First-principles data

According to r2SCAN, LaFeCoP2 (I-4m2) has an enthalpy of formation of -0.95 eV per atom. According to r2SCAN, SnZnTi4N2 (P-6m2) has an enthalpy of formation of -1.14 eV per atom. According to r2SCAN+rVV10, PaCeNa2Se4 (P2/m) has an enthalpy of formation of -1.70 eV per atom. At the r2SCAN level, TiYGe3 (P6_3/mmc) shows an enthalpy of formation of -0.64 eV per atom. At the r2SCAN level, BaRh3Zn2 (P6/mmm) shows an enthalpy of formation of -0.35 eV per atom. According to r2SCAN, Ga7PtSr2 (P-4m2) has an enthalpy of formation of -0.57 eV per atom. According to r2SCAN+U, Mn2Mg3Si4O14 (C2/c) has an enthalpy of formation of -2.83 eV per atom. At the r2SCAN level, HoK3Si2O7 (P6_3/mcm) shows an enthalpy of formation of -2.96 eV per atom. At the r2SCAN level, AuV7 (Pm-3) shows an enthalpy of formation of -0.07 eV per atom. According to r2SCAN, BiPt2Y2Sb (Pm) has an enthalpy of formation of -1.26 eV per atom. At the r2SCAN level, Gd2IrPb (P4/mmm) shows an enthalpy of formation of -0.70 eV per atom. At the r2SCAN+rVV10 level, C6H6NBr (P2_1/m) shows an enthalpy of formation of -0.02 eV per atom.